DFT results

Formula  Symmetry  System  Functional  Remark  Result
dangling bond on a Ge atom bonded to three Ge, with added OH, near the interface of Al₂O₃ on Ge(001)  -  0.3 Å into the Ge from interface 1, the upper (001) face of Ge against Al2O3  r²SCAN  one site in one model; the passivant also bonds to other atoms; this method missed its lab check  O-H bond length (charge state 0) 0.966 Å; harmonic O-H stretch wavenumber (charge state 0) 3742 cm-1; anharmonic O-H stretch wavenumber (charge state 0) 3569 cm-1; harmonic O-D stretch wavenumber (charge state 0) 2724 cm-1; anharmonic O-D stretch wavenumber (charge state 0) 2632 cm-1
NiSi₂ (nickel disilicide)  Fm3̄m, No. 225  silver diffusion via vacancies, on Si's site, paired with a vacancy of Si  RPBE on r²SCAN geometries  the same calculation in r2SCAN missed its lab check; an upper bound  activation energy of diffusion at a fixed vacancy concentration 1.37 eV